DFT results

Compound & System & Functional & Remark & Result \\
\hline
Si monovacancy near the interface between SiO2 and Si(111) & 4.7 Å into the Si from interface 2, at a site bonded to 4 Si & HSE06 & one site in one model; this method missed its lab check & isotropic hyperfine coupling constant A_iso of the 29Si nucleus with the most spin density, charge state -1 -366.8 MHz \\
Si on C's site near the interface of Al2O3 on 4H-SiC(0001) & 3.2 Å into the 4H-SiC from interface 2, the C face, (000-1), of 4H-SiC against Al2O3, at a site bonded to 4 Si & HSE06 & one site in one model; this method missed its lab check & isotropic hyperfine coupling constant A_iso of the 29Si nucleus with the most spin density, charge state -1 -208.3 MHz \\
C on Si's site near the interface of nitrided SiO2 on the polar faces of 4H-SiC & 1.1 Å into the 4H-SiC from interface 2, the C face, (000-1), of 4H-SiC against nitrided SiO2, at a site bonded to 2 C + 2 N & HSE06 & one site in one model; its rebonding leaves an atom further out short of a bond; this method missed its lab check & isotropic hyperfine coupling constant A_iso of the 29Si nucleus with the most spin density, charge state +1 -579.3 MHz \\
regular Si atom (as a self-trapping site) near the interface of amorphous HfO2 on amorphous SiO2 & d = 2.2 Å from interface 1 into a-SiO2, local coordination 4 × O & HSE06 & one site in one model; this method missed its lab check & isotropic hyperfine coupling constant A_iso of the 29Si nucleus with the most spin density, charge state -1 -1485.2 MHz \\
a Ge vacancy near the interface of SiO2 on Si0.5Ge0.5(001) strained to Si & 6.4 Å into the Si0.5Ge0.5 from interface 1, at a site bonded to 2 Ge + 2 Si & HSE06 & one site in one model; this method missed its lab check & isotropic hyperfine coupling constant A_iso of the 29Si nucleus with the most spin density, charge state -1 -436.2 MHz \\